Simulation summary

| Crystal | Space group | Theory | Remark | Energy of mixing ΔE_mix (reference states: LuNiSb and YNiSb, both in space group F-43m) [meV atom⁻¹] |
|---|---|---|---|---|
| Y3LuNi4Sb4 | P-43m | HSE06 hybrid DFT | doubtful: it includes the strain energy of another functional's geometry | 1.675 |